- TlNiAlF6 (P312, no. 149): CHGNet 0.3.0 (machine-learned potential) bulk modulus B 37 GPa
- Pd3Pb4 (R-3m, no. 166): optB88-vdW electronic DOS in a window of about ±0.2 eV centered on the Fermi energy 0.439 states/eV per atom
- PtNi2CuGa4 (P4mm): PBEsol E_f -0.33 eV/atom
- Ti3CoS6 (R-3): MACE-MPA-0 (machine-learned potential) V/N 16.7 A^3/atom
- ordered Ag2CdSi0.5Ge0.5S4 (Pm, no. 6): r2SCAN V/N 22.6 A^3/atom
- NbPdSi (Pnma, no. 62), biaxially strained by +2% in the (001) plane: r2SCAN V/N 15.4 A^3/atom
- VFe2Pt2 (C2/m, no. 12), ε_[010] = +1%, uniaxial: PET-OMat-S (machine-learned potential) ΔE vs. the undeformed cell 0.357 meV per atom, uniaxial stress (tension positive) 0.876 GPa
- ordered CaHf0.5Ti0.5O3 (I4/m, no. 87), at 3 gigapascals: HSE06 V/N 11.8 A^3/atom
- NaLiMnS2 (Cm, no. 8): HSE06 magnetization M 0.00 μB/atom
- Ga3B4N4P3 (R3m, no. 160), at 4.5 gigapascals: LDA electronic DOS in a window of about ±0.4 eV centered on the Fermi energy 0.099 states/eV per atom
- In2AlPAs2 (Imm2): rev-vdW-DF2 (remark: doubtful: it includes the strain energy of another functional's geometry) E_f -0.30 eV/atom
- Ti4Si3O (Cmmm): HSE12s V/N 14.8 A^3/atom
- La2PtAs2 (P6_3/mmc, no. 194), biaxially strained by +1.5% in the (0001) plane: r2SCAN V/N 25.9 A^3/atom
- Ta3W2 (C2/m, no. 12): LDA calculated energy gap 0.00 eV
- Y2ZnSnN4 (Pm): PBEsol V/N 15.5 A^3/atom
- Mg3WN4 (C2/m, no. 12): MACE-MPA-0 (machine-learned potential) E_f -0.89 eV/atom
- Ni8As2P (C2/m, no. 12), biaxially strained by -0.8% in the (001) plane: HISS calculated energy gap 0.00 eV
- Ca2Au4GaGe3 (P-4m2, no. 115): MS-B86bl (remark: doubtful: it includes the strain energy of another functional's geometry) E_f -0.57 eV/atom
- Ba2Au6In (Fm-3m, no. 225): vdW-DF-cx (remark: doubtful) electronic DOS in a window of about ±0.2 eV centered on the Fermi energy 0.263 states/eV per atom
- Al4PBiSb2 (I-42m, no. 121): TASK calculated energy gap 1.45 eV
- CsGeS3 (P-1): PBE0 calculated energy gap 3.33 eV
- SrTaH7 (P21/m), at 6 GPa: HSE06 lattice parameter a 3.656 Å, length of lattice vector b 6.616 Å, c 6.674 Å, ρ 5.693 g/cm^3, average nearest-neighbor distance ⟨dNN⟩ 1.851 Å, shortest center-to-vertex distance in the Ta coordination polyhedron 1.747 Å
- NbWAu8 (P4/m, no. 83), same cell size and shape as NbWPd8: PBEsol optical reflectivity at a wavelength of 589 nm 46.47 %, refractive index at 589 nm 3.704, optical constant k at λ = 589 nm 2.356, refractive index at 193 nm 1.430, optical constant k at λ = 193 nm 2.059
- Li2PdBr6 (R-3, no. 148): rev-vdW-DF2 stiffness matrix element C13 9.49 GPa, stiffness matrix element C33 22.48 GPa, stiffness matrix element C44 6.29 GPa, VRH Poisson's ratio 0.269